Calculated properties

1. H interstitial in amorphous Ga-Zn-O (Ga:Zn = 1:5): HISS (remark: a learned potential made the glass; not checked against measurements) std. dev. over samples of the (+1/-1) CTL (lowest-energy site per charge state, hydride sites only at charge -1) 0.17 eV
2. interstitial H in amorphous Sn-Zn oxide (Sn:Zn = 1:1): DD-PBE0 (remark: a learned potential made the glass; not checked against measurements; some of its traps are shallow in r2SCAN, and may ionise in a larger cell) σ[ε(+1/-1)] over samples, each charge at its lowest-energy site 0.23 eV